Ca2 Ga1 Ge2 Rh5 in P4/mbm
functional: r²SCAN
Ca 3d partial density of states at the Fermi level per eV per Ca atom: 0.13
Rh 4d partial density of states at the Fermi level per eV per Rh atom: 0.41
Ga 4s partial density of states at the Fermi level per eV per Ga atom: 0.018
Ga 4p partial density of states at the Fermi level per eV per Ga atom: 0.31
Ge 4s partial density of states at the Fermi level per eV per Ge atom: 0.023
Ge 4p partial density of states at the Fermi level per eV per Ge atom: 0.18

Al3 Ir1 Ru2 Sc3 in P-62m
functional: r²SCAN
remark: metallic, and in good metals electrons carry most of the heat
ratio of bulk modulus to shear modulus: 4.34
compressional wave velocity: 5.19 km/s
shear-wave speed c_s: 2.18 km/s
average sound speed v_avg: 2.46 km/s
θ_Debye: 286 K
minimum lattice thermal conductivity κ_min: 0.81 W/(m K)

Bi1 Cd1 Cl6 Cs1 in P312
functional: r2SCAN shifted to the HSE06 gap + SOC
direct absorption onset at α = 1 μm⁻¹: 3.90 eV
calculated absorption onset energy minus bandgap: 0.04 eV
direct absorption onset at α = 10 μm⁻¹: 3.91 eV
linear absorption coefficient (direct transitions, 589 nm): 0.00 per μm
ideal PCE at 0.5 μm absorber thickness (direct transitions only): 0.1 %

Mn12 P7 U2 in P-6
functional: r²SCAN
magnitude of the U spin magnetic moment with spin-orbit coupling: 2.04 μ_B
total spin mag. moment incl. SO coupling: 2.97 μB per formula unit